DFT results

| formula | symmetry | theory | hole mass (harmonic mean over directions) [m_e] |
|---|---|---|---|
| Au3CsRb2 | #123 | LDA | 0.162 |